ordered Sr0.5Ca0.5S in R-3m, holes
functional: r²SCAN + SOC
highest power factor over relaxation time (300 K): 9.8 ×10¹⁰ W/(m K² s)
highest power factor over relaxation time (600 K): 32 ×10¹⁰ W/(m K² s)
highest power factor over relaxation time (900 K): 57 ×10¹⁰ W/(m K² s)

AlVAsO6 in P4_2nm, 600 K
functional: r²SCAN+U
frequency below which heat is carried in 100 nm grains (50%): 142 cm-1
frequency below which heat is carried in 100 nm grains (90%): 376 cm-1

ZnHfN2 in I-42d
functional: DFT (r2SCAN)
largest longitudinal e: 0.06 C/m²
largest longitudinal d: 0.4 pC/N
largest shear d: 1.5 pC/N
size of hydrostatic d: 0.0 pC/N
largest longitudinal g: 3.8 mV m/N
largest thickness coupling k2: 0.0 %

Ba4Hf3S10 in I4/mmm
functional: HSE06 + SOC
undoped conductivity over relaxation time (900 K): 0.0021 ×10¹⁸ per Ω m s